* AgCrSe2 (space group Fd-3m, cubic): r2SCAN meta-GGA formation enthalpy -0.53 eV per atom
* CsNiO2 (space group I-42d, tetragonal), start: r²SCAN: spin-polarised G₀W₀@r²SCAN energy of the lowest unoccupied d state above the CBM (G0W0 from r2SCAN) 0.00 eV
* Fe2H8Hf3 (space group Cmmm, orthorhombic): r2SCAN meta-GGA largest site-resolved magnetic moment 1.62 Bohr magnetons, μ_0M_s 0.00 T, modulus of the electron spin polarization P(EF) 0.0 %, min(E_non-FM) − EFM -90 meV per magnetic atom
* CrLa2MoO6 (space group I4/m, tetragonal): DFT (PBE) mean atomic volume 12.5 Å^3/atom